DFT results

* W3MoSi8 in Cmmm, orthorhombic, gallium atom occupying a silicon lattice site (next to 1 Mo, 5 Si and 4 W), 1 in 24: r2SCAN meta-GGA substitution energy 0.53 eV